Calculated properties

Calculations on the (010) facet of CuGaMnS₃ in Cm, #8 with band alignment (HSE06, as a correction to r2SCAN+rVV10) yield a lower of the HSE06 electron and hole injection barriers from InP of 0.28 eV, a hole barrier height Φh from InP (HSE06, most stable facet) of 0.28 eV and a HSE06 CBO vs. InP at the lowest-energy facet of 0.39 eV.
With band alignment (HSE06, as a correction to r2SCAN+rVV10), we obtain for the (010) facet of CsGdHgTe₃ in Cmcm, #63 a lower of the HSE06 electron and hole injection barriers from InP of -2.42 eV, a hole barrier height Φh from InP (HSE06, most stable facet) of -2.42 eV and a HSE06 CBO vs. InP at the lowest-energy facet of 2.73 eV.
Calculations on the (010) facet of Ag₃AsS₄ in Pmn2₁, #31 with band alignment (HSE06, as a correction to r2SCAN+rVV10) yield a lower of the HSE06 electron and hole injection barriers from InP of -0.41 eV, a hole barrier height Φh from InP (HSE06, most stable facet) of 0.69 eV and a HSE06 CBO vs. InP at the lowest-energy facet of -0.41 eV.
With band alignment (HSE06, as a correction to r2SCAN+rVV10), we obtain for the (100) facet of orthorhombic perovskite CoO₃Tb (remark: about 0.3 eV less on a face of like energy; 4f levels left out) a lower of the HSE06 electron and hole injection barriers from InP of -0.01 eV and a HSE06 CBO vs. InP at the lowest-energy facet of -0.01 eV.
With band alignment (HSE06, as a correction to r2SCAN+rVV10), we obtain for the (010) facet of wurtz-stannite CdCu₂Se₄Si a lower of the HSE06 electron and hole injection barriers from InP of -0.02 eV, a hole barrier height Φh from InP (HSE06, most stable facet) of -0.02 eV and a HSE06 CBO vs. InP at the lowest-energy facet of 0.21 eV.
With band alignment (HSE06, as a correction to r2SCAN+rVV10), we obtain for the (20-1) surface of Bi2AsS2 in C2/m a lower of the HSE06 electron and hole injection barriers from InP of -1.32 eV, a hole barrier height Φh from InP (HSE06, most stable facet) of -1.32 eV and a HSE06 CBO vs. InP at the lowest-energy facet of 0.51 eV.
Calculations on the (001) facet of Ba₂CdSe₃ in Pnma, #62 with band alignment (HSE06, as a correction to r2SCAN+rVV10) (remark: from the mean of two faces 1.1 eV apart) yield a lower of the HSE06 electron and hole injection barriers from InP of -0.33 eV, a hole barrier height Φh from InP (HSE06, most stable facet) of -0.33 eV and a HSE06 CBO vs. InP at the lowest-energy facet of 1.49 eV.
With band alignment (HSE06, as a correction to r2SCAN+rVV10), we obtain for the (0001) facet of tetradymite (Bi₂STe₂) a lower of the HSE06 electron and hole injection barriers from InP of -0.41 eV, a hole barrier height Φh from InP (HSE06, most stable facet) of -0.39 eV and a HSE06 CBO vs. InP at the lowest-energy facet of -0.41 eV.
With band alignment (HSE06, as a correction to r2SCAN+rVV10), we obtain for the (100) facet of IrO₄Ta in I4₁md, #109 a lower of the HSE06 electron and hole injection barriers from InP of 0.09 eV, a hole barrier height Φh from InP (HSE06, most stable facet) of 1.00 eV and a HSE06 CBO vs. InP at the lowest-energy facet of 0.09 eV.
Calculations on the (010) facet of AsLi₂NaO₄ in Pmn2₁, #31 with band alignment (HSE06, as a correction to r2SCAN+rVV10) yield a lower of the HSE06 electron and hole injection barriers from InP of 2.04 eV, a hole barrier height Φh from InP (HSE06, most stable facet) of 2.04 eV and a HSE06 CBO vs. InP at the lowest-energy facet of 2.73 eV.